DFT results

ωB97M-V//ωB97X-D3(BJ) predicts that gaseous Sn(acac)2 (name: bis(acetylacetonato)tin) (remark: not checked against measurements) has a vertical ionization energy of 8.43 eV, an adiabatic ionization energy of 7.53 eV, an adiabatic electron affinity of 0.33 eV and an anion vertical detachment energy of 0.93 eV. ωB97M-V//ωB97X-D3(BJ) predicts that gaseous SeI (name: selenium monoiodide) (remark: not checked against measurements) has a vertical ionization energy of 8.88 eV, an adiabatic ionization energy of 8.84 eV and an adiabatic electron affinity of 2.44 eV. PBE0-D3(BJ)//ωB97X-D3(BJ) predicts that gaseous MnO3 (name: manganese trioxide) (remark: the double hybrid and the other functionals disagree) has a vertical ionization energy of 12.31 eV. ωB97M-V//ωB97X-D3(BJ) gives gaseous AlFBr (name: bromofluoroaluminium) (remark: not checked against measurements) a vertical ionization energy of 8.84 eV, a vertical electron affinity of 1.91 eV, an adiabatic electron affinity of 2.39 eV and an anion vertical detachment energy of 2.83 eV. r2SCAN-D4//ωB97X-D3(BJ) predicts that gaseous Ge(OAc)2 (name: bis(acetato)germanium) (remark: not checked against measurements) has a vertical ionization energy of 9.04 eV, an adiabatic ionization energy of 8.46 eV, an adiabatic electron affinity (the anion is rearranged) of 0.73 eV and an anion vertical detachment energy (the anion is rearranged) of 1.99 eV. PBE0-D3(BJ)//ωB97X-D3(BJ) predicts that gaseous Hf(CH2Ph)Cl3 (name: (benzyl)trichlorohafnium) (remark: not checked against measurements) has a vertical ionization energy of 8.44 eV, an adiabatic ionization energy (the cation is rearranged) of 7.55 eV, a vertical electron affinity of 0.69 eV, an adiabatic electron affinity (the anion is rearranged) of 1.11 eV and an anion vertical detachment energy (the anion is rearranged) of 1.72 eV. ωB97M-V//ωB97X-D3(BJ) gives gaseous BH3(PMe3) (name: trihydrido(trimethylphosphine)boron) (remark: not checked against measurements) a vertical ionization energy of 9.97 eV and an adiabatic ionization energy of 8.73 eV. CCSD(T)//ωB97X-D3(BJ) predicts that gaseous ZrEtCl3 (name: trichloro(ethyl)zirconium) (remark: not checked against measurements) has a vertical ionization energy of 9.85 eV, an adiabatic ionization energy of 9.02 eV, a vertical electron affinity of 0.57 eV, an adiabatic electron affinity of 1.16 eV and an anion vertical detachment energy of 1.75 eV.